Calculated properties

tetragonal YFe4Sn6 (001) (I-42m), 4.7 Å thick film; GGA-PBEsol; work function φ 4.2 eV
tetragonal BaMn2Bi2 (101) (I4/mmm), 4.3 Å thick film; r²SCAN (remark: not the ground state); work function φ 3.4 eV
tetragonal SrPd4Si2 (001) (P42/mnm), 9.4 Å thick film; r²SCAN; work function φ 3.7 eV
Sr2PdAg (P4/mmm), (110) surface, 10.6 Å film; MVS; work function φ 2.5 eV
tetragonal CoPt4Zn (110) (P4/mmm), 7.7 Å thick film; GGA-PBEsol; work function φ 5.3 eV
Ti2Ni2Sn (P42/mnm), (100) surface, 6.7 Å film; DFT-LDA; work function φ 4.0 eV
rhombohedral TiNb3CN3 (11-20) (R3m), 6.2 Å thick film; r2SCAN+SOC; work function φ 3.5 eV
tetragonal Ca2Au2Zn (100) (P4/mbm), 11.0 Å thick film; r²SCAN; work function φ 2.8 eV
monoclinic Y5SiSe5 (100) (C2/m), 12.1 Å thick film; r²SCAN; work function φ 3.3 eV
tetragonal Ta2WMn (110) (P4/mmm), 11.0 Å thick film; WC; work function φ 4.8 eV
tetragonal RhPd5 (101) (P4/mmm), 5.3 Å thick film; HSE; work function φ 5.1 eV
rhombohedral WPt5 (10-10) (R32), 5.5 Å thick film; GGA-PBEsol; work function φ 5.2 eV